DFT results

At the r2SCAN+rVV10 level, the (010) surface of PbCdSn2Te4 [C2/m] (4.4 Å film) shows a CBM depth below vacuum of 3.73 eV.
According to r2SCAN+rVV10, Bi-site Si (SiBi) in a sheet of SrBiSe2F (on 1 of 4 sublattice sites) (remark: doubtful) has a CBM depth below vacuum of 4.54 eV.
At the HISS+SOC level, an isolated sheet of BiSb3S3Te3 [Pm, No. 6] (number of layers: 1) (remark: doubtful) shows a CBM depth below vacuum of 4.45 eV.
According to HSE12, the (110) facet of CsIF [I4/mmm, No. 139] (12.3 Å thick) has a CBM depth below vacuum of 2.47 eV.
At the PBEsol level, the (110) facet of magnesium acetylide (MgC2) [P42/mnm, No. 136] (8.3 Å thick) shows a CBM depth below vacuum of 3.83 eV.
According to LDA, the (100) facet of CsNaTe (cesium sodium telluride) [P4/nmm, No. 129] (7.9 Å thick) has a CBM depth below vacuum of 2.56 eV.
According to r2SCAN+D4, the (110) facet of potassium hydrogen selenite (KHSeO3) [P-1, No. 2] (10.0 Å thick) has a CBM depth below vacuum of 2.04 eV.
According to r²SCAN, the (100) facet of GeSc2Te4 [I-4m2, No. 119] (8.8 Å thick) has a CBM depth below vacuum of 4.13 eV.
According to PBEsol, the (11-20) surface of KNaPH [P3m1] (14.9 Å film) has a CBM depth below vacuum of 1.94 eV.
At the PBEsol level, the (010) facet of Rb2CaZn2Se4 (rubidium calcium zinc selenide) [C2/m, No. 12] (4.1 Å thick) shows a CBM depth below vacuum of 2.18 eV.
According to MGGAC, Cr-site Zn (ZnCr) in a sheet of CrPS3Te (on 1 of 6 sublattice sites) has a CBM depth below vacuum of 6.11 eV.
At the SCAN+rVV10 level, the (010) surface of CsLiCdO2 [P-1] (11.2 Å film) shows a CBM depth below vacuum of 2.14 eV.
According to MGGAC, the (100) facet of silver thiogallate (AgGaS2) [Pmn21, No. 31] (7.8 Å thick) has a CBM depth below vacuum of 3.91 eV.
At the r2SCAN+D3(BJ) level, an isolated sheet of Pd2Se3 (palladium selenide) [Cmcm, No. 63] (3 monolayers) shows a CBM depth below vacuum of 4.55 eV.
At the r²SCAN level, the (100) facet of KHI2 [I4/mcm, No. 140] (11.8 Å thick) shows a CBM depth below vacuum of 1.89 eV.
According to vdW-DF, the (101) facet of calcium chloride (CaCl2) [P42/mnm, No. 136] (6.9 Å thick) has a CBM depth below vacuum of 2.18 eV.
At the PBEsol level, the (11-20) facet of SrAg2Te2 (strontium silver telluride) [P-3m1, No. 164] (11.6 Å thick) shows a CBM depth below vacuum of 3.18 eV.
According to HSE06, the (010) facet of LaAsS [Pnma, No. 62] (7.9 Å thick) has a CBM depth below vacuum of 4.24 eV.
According to SOGGA, the (11-20) facet of Mg2CdHgTe4 (magnesium cadmium mercury telluride) [P3m1, No. 156] (9.2 Å thick) has a CBM depth below vacuum of 3.79 eV.
At the r²SCAN level, In-site Ga (GaIn) (site 1 of 4) in a sheet of In4Se3S (doped with 25% gallium) (remark: doubtful) shows a CBM depth below vacuum of 4.24 eV.
At the r2SCAN+rVV10 level, the (010) facet of strontium arsenide (Sr3As2) [Immm, No. 71] (8.9 Å thick) shows a CBM depth below vacuum of 2.91 eV.
According to r²SCAN, the (001) facet of RbTlAu2I4 (rubidium thallium gold iodide) [I222, No. 23] (4.3 Å thick) has a CBM depth below vacuum of 2.79 eV.
At the LDA level, the (100) facet of In2AlN3 (indium aluminum nitride) [I-4m2, No. 119] (6.7 Å thick) shows a CBM depth below vacuum of 4.84 eV.
According to r2SCAN+D3(BJ), the (010) facet of Mg2CdZnSe4 (magnesium cadmium zinc selenide) [Cm, No. 8] (8.3 Å thick) has a CBM depth below vacuum of 3.59 eV.